formula, space group, case, theory, atomic volume [Å³ per atom]
Mg2KRbF6, "Fm-3m, cubic", -, GGA-PBE, 14
Mg3CdZn2O6, Cm, -3% uniaxial strain along [010], GGA-PBEsol, 12